| Compound | Space group | System | Method | Remark | Result |
|---|---|---|---|---|---|
| molybdenum phosphide | P-6m2 | freestanding 3.02 nm (0001) film, 19-atomic-layer slab, Mo termination on both surfaces, ordered H overlayer adsorbed on the upper one at a coverage of 5.5 atoms/nm², 300 K, current ∥ [11-20], atomic-sphere projection | r2SCAN meta-GGA | - | proportion of conductance from surface states in the ballistic limit (weight within 5 Å of the surface exceeding 75%) 13 % |
| clean rutile-type GeO2(110) | - | etch step CH2F2(g) → CH2F (on 1 O) + F (on 1 Ge) (CH2F2 breaking its C-F bond), simulation box with 1.07 nm² in-plane area | transition-state theory on HSE06-D3(BJ)//r2SCAN+rVV10 | not checked against measurements; sensitive to the slab's thickness | log10 of the elementary-step rate per free surface site in s⁻¹ from the gas at p = 1 Torr and T = 25 °C -12.6; log10 of the elementary-step rate per free surface site in s⁻¹ from the gas at p = 1 Torr and T = 250 °C -6.8; log10 of the elementary-step rate per free surface site in s⁻¹ from the gas at p = 1 Torr and T = 600 °C -3.5; log10(k/s⁻¹) for barrier crossing from the adsorbed state at 25 °C -10.7; log10(k/s⁻¹) for barrier crossing from the adsorbed state at 250 °C -0.8; log10(k/s⁻¹) for barrier crossing from the adsorbed state at 600 °C 4.5 |
| a-In–Ga–Zn–O with cation ratio In:Ga:Zn = 2:1:1 | - | O atom (bonded to 1 In, 2 Ga and 1 Zn; 3.08 Å from the defect) at interstitial H (charge +1; as a hydroxyl; nearest metals Ga at 2.3 Å, In at 2.6 Å, In at 2.8 Å, Ga at 3.1 Å and In at 3.2 Å) | HSE06 on r2SCAN geometries | such values missed their lab check; a learned potential made the glass; includes a lasting rearrangement of the glass | ¹⁷O NMR quadrupolar coupling parameter C_Q -3.17 MHz |
| clean Al(111) | - | ordered monolayer of the alkyne C8H6 (R-C≡CH → RCC* + ½ H2, R = phenyl) | BEEF-vdW on rev-vdW-DF2 geometries | this kind of calculation missed its lab check | grafting density giving the lowest per-molecule energy (of 3.63, 4.15 and 4.84) 4.84 molecules/nm² |
| Ir-site Ni at the [1-10] symmetric tilt Σ3 (111) grain boundary in CsCl-type IrAl | - | most stable solute configuration, Γ = 1/0.62 atoms/nm² | r2SCAN meta-GGA | - | shortest Ni-Al distance from the solute 2.39 Å; shortest Ni-Ir distance from the solute 2.56 Å; Bader charge of the Ni solute -1.19 e; local magnetic moment of the Ni solute from Hirshfeld analysis 0.00 μ_B; Voronoi cell volume of the Ni solute 13.5 Å^3 |
| Al/W-codoped Hf0.5Zr0.5O2 in the antipolar Pbca phase, 6.25 cation% Al and 3.12 cation% W | - | fully relaxed, single Zr15Hf14Al2WO64 SQS | DFT-LDA | not checked against measurements | energy relative to the polar orthorhombic Pca2_1 phase -2.5 meV per formula unit |
| hexagonal gallium nitride | - | gallium-site iron next to gallium-site lithium, charge +1, spin 3, about Cs symmetry, nucleus: Ga with 4 N at 1.93 to 1.95 Å, 5.57 Å from the atom with the most spin, mean of 2 alike | DD-PBE0 on HSE06 geometries | may be spin-contaminated | C_Q(⁶⁹Ga) 13.5 MHz; site spin magnetisation (Voronoi-cell integration) -0.006 electrons |
| the aqueous cleavage of the Si-O bond of Si(OH)F2-OSiH3 (a cluster model of SiO2) by H3PO4 | - | 4 further explicit waters, etchant at 1 mol/L, associative path | ωB97M-V/SMD//B3LYP-D4 | this method missed its lab check | E_el(reactant complex) − E_el(separated reactants) -49.3 kJ/mol; ΔE‡_el (separated reactants → TS1, Si-O bond formation) -30.8 kJ/mol; electronic energy change from the separated reactants to the first intermediate (adduct) -48.4 kJ/mol; electronic energy of TS2 (H transfer) relative to the separated reactants -22.3 kJ/mol; electronic energy of the second reaction intermediate (adduct) measured from the reactants at infinite separation -25.1 kJ/mol; electronic energy of the third transition state (Si–O bond breaking) with respect to the separated reactants -16.9 kJ/mol |